crystal; symmetry; system; functional; surface energy [J/m²]
rhombohedral LaAlO3; R-3c; (11-20) surface, 10.7 Å film; PET-OMat-S (machine-learned potential); 1.16